DFT results

| crystal | system | theory | remark | result |
|---|---|---|---|---|
| Hf0.5Zr0.5O2 in the polar orthorhombic phase (space group Pca2_1, No. 29) with uncompensated V_O on 1.56% of O sites | (001) film at -2% biaxial strain, one quasi-random Hf16Zr16O63 cell, single domain, axis 1 the long one and 3 along the polarization as counted from fluorite | DFT-r2SCAN | not checked against measurements | piezoelectric constant e33 -0.89 C/m²; piezoelectric constant e31 -0.97 C/m²; piezoelectric constant e32 -1.64 C/m²; piezoelectric constant e15 -0.06 C/m²; piezoelectric constant e24 0.82 C/m² |
| Pbcn ZrO2 (110) slab in vacuum (2 cation layers) | indexed on a 5.0 × 5.6 × 5.2 Å cell, bare, held to its symmetry | r2SCAN+rVV10 | not checked against measurements; the Pbcn crystal isn't quite a minimum; keeps its phase only while its symmetry is held | mean bond length of O bound to 2 cations (at the surface) 2.00 Å; mean Bader charge of O bound to 2 cations (at the surface) -1.25 e; mean bond length of O bound to 3 cations (at the surface) 2.10 Å; mean Bader charge of O bound to 3 cations (at the surface) -1.35 e |
| the gas-phase dissociation AlCl(SMe) → Al(SMe) + Cl | - | r2SCAN-D4//ωB97X-D3(BJ) | not checked against measurements | bond dissociation energy at 0 K 3.66 eV |
| wurtzite AlN co-doped with Ca (16.7% of cation sites) and Ti (16.7% of cation sites) | (0001) film at 0% biaxial strain, one quasi-random Al32Ca8Ti8N48 cell, single domain | DFT (LDA) | not checked against measurements | piezoelectric constant e33 1.75 C/m²; piezoelectric constant e31 -0.64 C/m²; piezoelectric constant e15 -0.33 C/m²; piezoelectric constant e31,f of a clamped film -1.56 C/m² |
| non-crystalline Nb2O5 | one H2 molecule, at one cell's lowest site, centred 2.62 Å from the nearest atom of the undisturbed glass, closest contact H to O 2.45 Å | r2SCAN+rVV10 | not checked against measurements; a learned potential made the glass | solution energy (from the free gas, negative if bound) -0.20 eV; zero-point correction to the solution energy 0.10 eV |
| gaseous Ru(allyl) | name: (allyl)ruthenium | ωB97M-V//ωB97X-D3(BJ) | a ground state's spin is unsure; spin-contaminated; lacks the spin-orbit correction | Ru 4d share of the extra electron's orbital in the relaxed anion 89 %; Ru 5s share of the extra electron's orbital in the relaxed anion 6 %; root-mean-square radius of the extra electron's orbital in the relaxed anion 1.2 Å |
| aqueous cleavage of the Si-Cl bond of Si(SiH3)3-Cl (a cluster model of silicon after a halogen's etch) by water (helped by NH4⁺) | 3 further explicit waters, etchant at 1 mol/L, direct path with no adduct | LC-ωPBE-D3(BJ)/SMD//B3LYP-D4 | this method missed its lab check | Gibbs energy barrier at 25 °C (largest rise from the reactants or any minimum reached first) 46.3 kJ/mol; log10 of the Eyring rate per bond in s⁻¹ (25 °C, 1 mol/L of etchant) 4.7 |
| amorphous oxide with a metal composition of In:Ga:Zn = 4:1:1 | O atom (of a hydroxyl; neighbours Zn at 2.08 Å (which has 4 O), In at 2.17 Å (5 O), In at 2.31 Å (5 O); H at 1.009 Å; 1.01 Å from the defect) at interstitial H (charge +1; as a hydroxyl; nearest metals Zn at 2.4 Å, In at 2.5 Å, In at 2.6 Å, In at 2.7 Å and In at 2.7 Å) | r2SCAN with a full core hole | such values missed their lab check; a learned potential made the glass | shift of the onset of the O K-edge absorption (relative to the same atom without the defect) 1.29 eV; shift of the centroid of the O K-edge absorption (relative to the same atom without the defect) 1.29 eV |
| gaseous GaMe3(CO) | name: carbonyltrimethylgallium | binary-encounter-Bethe (BEB) theory on Hartree-Fock orbitals with an ωB97M-V threshold | not checked against measurements | total electron-impact ionization cross section at 70 eV 14.8 Å²; total electron-impact ionization cross section at 100 eV 14.6 Å²; total electron-impact ionization cross section at 200 eV 11.8 Å²; total electron-impact ionization cross section at 500 eV 7.14 Å²; total electron-impact ionization cross section at 1000 eV 4.43 Å² |
| the gas-phase dissociative ionization e⁻ + Ir(hfac)(CO)2 → Ir(CO)2⁺ + hfac + 2 e⁻ | hfac: hexafluoroacetylacetonato | r2SCAN-D4//ωB97X-D3(BJ) | not checked against measurements; a ground state's spin is unsure | thermochemical threshold energy at 0 K 13.37 eV |
| amorphous InGaZnO4 generated with a cooling rate of 3 K/ps | In atom (bonded to 6 O; 2.84 Å from the defect) at interstitial H (charge -1; as H on metal; nearest metals In at 1.8 Å, Ga at 2.1 Å, Ga at 2.6 Å, Ga at 2.8 Å and Ga at 2.8 Å) | DFT-r2SCAN | not checked against measurements; a learned potential made the glass; usually not the lowest form at this charge; includes a lasting rearrangement of the glass; without the cell's charged background, about 0.2 eV higher per unit of positive charge; with the core hole its sign may differ | initial-state In 1s binding-energy shift (relative to its element's mean in the defect-free film) 0.58 eV; initial-state In 1s binding-energy shift (relative to the same atom without the defect) 0.04 eV |
| aqueous [Si(C2H5O2)(OH)3] | tetrahedral, singlet, ligand bound by 1 alcohol O, protonated at alcohol O; ligand, in any protonation state: ethylene glycol | B3LYP-D4/C-PCM with no outer waters | - | highest harmonic wavenumber 3815 cm-1 |